Calculated properties

crystal, case, theory, remark, "zero-point energy correction to the forward activation energy, with hydrogen [eV]", "zero-point energy correction to the forward activation energy, with deuterium [eV]", ZPE correction to the reverse activation energy (H) [eV], ΔZPE of the reverse barrier with deuterium [eV], "ZPE(final state) − ZPE(initial state), H isotope [eV]", "zero-point vibrational energy (ZPVE) correction to the energy of reaction, deuterium case [eV]"
"threefold-coordinated Si with two C and one N neighbours and an unpaired dangling bond, near the nitrided SiO2/4H-SiC(11-20) interface", "0.6 Å into the 4H-SiC from interface 1, total charge +1, reaction: Si-H + H in a bond of the channel → bare Si + H2", r2SCAN, one path at one site in one model; the bonds that change differ from those named; only H's modes are counted; the same calculation in HSE06 missed its lab check, -0.107, -0.075, 0.004, 0.003, -0.111, -0.078
O vacancy near the amorphous Al2O3/amorphous In3GaZn2O8 interface, "1.3 Å into the amorphous In3GaZn2O8 from interface 1, total charge +1, reaction: H in the O vacancy → the vacancy + H on a nearby anion", r2SCAN, one path at one site in one model; only H's modes are counted; not checked against measurements, -0.054, -0.038, -0.146, -0.103, 0.092, 0.065
oxygen vacancy close to the Si(001)–SiO2 interface in structural model 2, "5.0 Å into the amorphous SiO2 from interface 1, total charge +1, reaction: Si-H-Si → Si-Si + H on a nearby anion", r2SCAN, one path at one site in one model; the products have a lower arrangement; only H's modes are counted; not checked against measurements, -0.057, -0.041, -0.157, -0.111, 0.099, 0.070
Si dangling bond (two Si and one O back bonds) near the interface of HfO2 on Si(001) with a SiO2 interlayer, "0.5 Å into the Si from interface 4, the lower (001) face of Si against SiO2, total charge -1, reaction: Si-H + H in a bond of the channel → bare Si + H2", r2SCAN, one path at one site in one model; the bonds that change differ from those named; the products have a lower arrangement; only H's modes are counted; the same calculation in HSE06 missed its lab check, -0.129, -0.092, -0.053, -0.037, -0.077, -0.054